monolayer WSe2 on ZrN(100) by r2SCAN+rVV10 with HSE06 band edges (remark: this method failed a lab check: a barrier's change between two contacts, against spectra) -> electron Schottky barrier 0.238 eV, hole Schottky barrier 1.512 eV
HfSe₂/SnS van der Waals heterostructure by r2SCAN+rVV10 -> interlayer binding energy per unit area 17.01 meV/Å², interlayer distance 3.34 Å, interface dipole (ID) 0.189 eV
Ta(110)/As₂Te₃(201) by r2SCAN+rVV10 -> d_min (film–substrate) 2.52 Å, dipole-induced potential shift at the interface 0.48 eV
In₀.₆₂₅Ga₀.₃₇₅As₀.₄₃₇₅P₀.₅₆₂₅/InP, strained to InP (110) by HSE06 + SOC -> ΔEc (InP relative to In₀.₆₂₅Ga₀.₃₇₅As₀.₄₃₇₅P₀.₅₆₂₅) 0.147 eV, ΔEv (In₀.₆₂₅Ga₀.₃₇₅As₀.₄₃₇₅P₀.₅₆₂₅ relative to InP) 0.268 eV, calculated bandgap of In₀.₆₂₅Ga₀.₃₇₅As₀.₄₃₇₅P₀.₅₆₂₅ 0.969 eV, calculated bandgap of InP 1.384 eV